First-principles data

reaction Ru(EtCp)2* → Ru(EtCp)* + (EtCp)* on Ru(0001) precovered with 0.6 (EtCp) per nm², 1.59 nm² cell | rev-vdW-DF2 (remark: DFT didn't follow the whole path) | TS Ru···C distance (bond cleavage) 2.29 angstrom | ν_imag of the transition state (magnitude, slab frozen) 77 cm-1 | q_ads(TS), net Bader charge -0.22 e | ZPE correction to E_a,fwd -0.13 eV